According to harmonic transition-state theory on RPBE//rev-vdW-DF2, the reaction Hf(cyclo[CCHCHCHCH])Cp(NH)* → Hf(cyclo[CCHCHCHCH])(NH)* + (Cp)* on Hf/N-terminated HfN(100) has a 200 °C forward rate constant, log10(k/s⁻¹) of 2.8, a 300 °C forward rate constant, log10(k/s⁻¹) of 4.5, a 400 °C forward rate constant, log10(k/s⁻¹) of 5.7 and a log₁₀(k_−1/s⁻¹), reverse step, per site with θ = 1 for each reacting adsorbate, T = 300 °C of 8.1.

According to harmonic transition-state theory on RPBE//rev-vdW-DF2, the reaction Al(C2H5)2I* → Al(C2H5)2* + I* on Al/Cu-terminated η2-CuAl(001) (axes b < c < a) (remark: the saddle has no imaginary mode on a rigid slab) has a 200 °C forward rate constant, log10(k/s⁻¹) of 9.1, a 300 °C forward rate constant, log10(k/s⁻¹) of 9.8, a 400 °C forward rate constant, log10(k/s⁻¹) of 10.2, a log₁₀(k_−1/s⁻¹), reverse step, per site with θ = 1 for each reacting adsorbate, T = 300 °C of 9.5 and a log10 of the reactive uptake coefficient per gas-surface collision at T = 300 °C of -2.7.

At the harmonic transition-state theory on rev-vdW-DF2 level, the reaction MoO2Cl2* → MoOCl2* + O* on Mo(321) precovered with 7.2 CH3 per nm² (1.11 nm² cell) (remark: this method missed its lab check on clean surfaces' barriers; the layer rearranges into a higher form than its reference, and a lower one may exist; the saddle has no imaginary mode on a rigid slab; the search may have missed a lower arrangement of the layer; may be too fast, as any rise to the separated fragments isn't counted) shows a 200 °C forward rate constant, log10(k/s⁻¹) of 8.6, a 300 °C forward rate constant, log10(k/s⁻¹) of 9.4 and a 400 °C forward rate constant, log10(k/s⁻¹) of 9.9.

At the harmonic transition-state theory on r²SCAN+rVV10//rev-vdW-DF2 level, the reaction TiCp2* → Ti(Cp)* + (Cp)* on Si-terminated TiSi(210) (axes b < c < a) (remark: the same calculation in rev-vdW-DF2 missed its lab check on barriers; the surface itself rearranges; DFT didn't follow the whole path) shows a 200 °C forward rate constant, log10(k/s⁻¹) of 4.7, a 300 °C forward rate constant, log10(k/s⁻¹) of 6.2 and a 400 °C forward rate constant, log10(k/s⁻¹) of 7.3.